{"compound": "TiZrN", "space_group": "Pmmn", "system": "(100) surface, 9.5 Å film", "method": "HISS", "density of states within about 0.2 eV of the Fermi level [states/eV per atom]": 0.590}
{"compound": "HfSn2SiO6", "space_group": "R3", "system": "neutral antisite Hf on the Si sublattice, 40-atom cell", "method": "DD-r2SCANH", "calculated widest gap near the Fermi level [eV]": 3.554, "calculated gap between filled and empty levels [eV]": 3.554}
{"compound": "sodium borohydride (NaBH4)", "space_group": "P4_2/nmc", "system": "(001) surface, 11.6 Å film", "method": "DFT (r2SCAN)", "surface energy [J/m2]": 0.19}
{"compound": "AuAsTe4", "space_group": "C2/m", "method": "DFT (PBEsol)", "lowest optical phonon at the zone centre (negative if imaginary) [cm⁻¹]": 47.50}
{"compound": "zinc orthotitanate (Zn2TiO4)", "space_group": "Fd-3m", "system": "Li replacing Zn, 1 in 8", "method": "r2SCAN+D3(BJ)", "remark": "doubtful: the moment doesn't fit the electron count, so bands are partly filled on this k-mesh", "net spin moment of the cell [μB]": 0.784, "largest spin moment on one atom [μB]": 0.056}
{"compound": "Ni4Pt5Co4", "space_group": "I4/m", "system": "(101) surface, 10.2 Å film", "method": "DFT (r2SCAN)", "work function [eV]": 4.77}
{"compound": "SrKBr3", "space_group": "Cmcm", "method": "vdW-DF-C09", "hole mass (harmonic mean over directions) [m_e]": 1.259}
{"compound": "Sn3Si5CGe7", "space_group": "Cm", "system": "neutral Si monovacancy (site 3 of 5), 48-atom cell", "method": "DFT (PBEsol)", "density of states within about 0.4 eV of the Fermi level [states/eV per atom]": 0.178}
{"compound": "AlPt2Sc3", "space_group": "Immm", "system": "(100) surface, 7.1 Å film", "method": "DFT (r2SCAN)", "density of states within about 0.2 eV of the Fermi level [states/eV per atom]": 0.650}
{"compound": "In2ZrTe3", "space_group": "C2/m", "system": "(010) surface, 12.8 Å film", "method": "HSEsol", "calculated band gap [eV]": 0.44}
{"compound": "Zn3AuIr2", "space_group": "Cmmm", "system": "neutral antisite Zn on the Ir sublattice, 24-atom cell", "method": "DFT (PBEsol)", "density of states within about 0.4 eV of the Fermi level [states/eV per atom]": 0.291}
{"compound": "In4Ag", "space_group": "I4/mmm", "method": "hybrid DFT (HSE06)", "remark": "doubtful", "density of states within about 0.2 eV of the Fermi level [states/eV per atom]": 0.317}
{"compound": "NbBa5N4F2", "space_group": "Amm2", "system": "P replacing N (4-fold site), 1 in 16", "method": "DFT (r2SCAN)", "remark": "doubtful", "substitution energy [eV]": -0.05}
{"compound": "Al3Ga2CuY3", "space_group": "P-62m", "system": "(10-10) surface, 17.9 Å film", "method": "DFT (r2SCAN)", "mean distance to the nearest neighbour [Å]": 2.741, "distance between the film's outermost nuclei [Å]": 16.81, "shortest distance between two atoms [Å]": 2.642}
{"compound": "CoAuS2", "space_group": "R-3m", "method": "hybrid DFT (HSE06)", "calculated smallest direct gap [eV]": 2.735}
{"compound": "Zn5MgO6", "space_group": "C2/m", "system": "neutral antisite Mg on the Zn sublattice (site 1 of 3), 36-atom cell, from the pure elements", "method": "DFT (PBEsol)", "defect formation energy [eV]": -2.86}